Computed values

* gaseous AlCl2, name: aluminium dichloride: ωB97M-V without VV10//ωB97X-D3(BJ) μ_tot 1.70 D
* gaseous In(vinyl)Cl2: PBE0-D3(BJ) molecular dipole 3.72 D, orbital energy of the HOMO -8.55 eV, calculated HOMO–LUMO gap 6.57 eV, zero-point vibrational energy 115.1 kJ/mol, molar entropy under standard conditions of pressure, 298 K 375 J/(mol K), harmonic IR peak position of the most intense band 369 cm^-1
* gaseous Ge(NHtBu)4: PBE0-D3(BJ) molecular dipole 0.86 D, orbital energy of the HOMO -6.13 eV, calculated HOMO–LUMO gap 5.81 eV, zero-point vibrational energy 1455.4 kJ/mol, molar entropy under standard conditions of pressure, 298 K 754 J/(mol K), harmonic IR peak position of the most intense band 1262 cm^-1
* gaseous AuI, name: gold monoiodide: ωB97M-V without VV10//ωB97X-D3(BJ) μ_tot 3.43 D